ordered Hf0.75Ti0.25N in Pm-3m (+1% axial strain in the [111] direction) was studied in SevenNet-l3i5 (machine-learned potential), where its ΔE vs. the undeformed cell equals 0.920 meV atom⁻¹ and its applied uniaxial stress (σ > 0 for tension) equals 2.634 GPa. Within GFN1-xTB (tight binding), the cobalt nickel silicide Co3NiSi8 in C2/m (+0.5% (001) biaxial strain) is found to have a ΔE vs. the undeformed cell of 0.344 meV atom⁻¹ and a half-trace of the in-plane stress tensor (compression negative) of 0.790 GPa. Bi1 Cu1 O1 Se1 in P4/nmm (+1.6% axial strain in the [100] direction) was studied in PET-MAD-S 1.6 (machine-learned potential), where its ΔE vs. the undeformed cell equals 1.210 meV atom⁻¹ and its applied uniaxial stress (σ > 0 for tension) equals 1.411 GPa. Within rev-vdW-DF2, Mo1 O6 Te1 in Pmn21 (-1.5% (010) biaxial strain) is found to have a ΔE vs. the undeformed cell of 4.498 meV atom⁻¹ and a half-trace of the in-plane stress tensor (compression negative) of -3.877 GPa.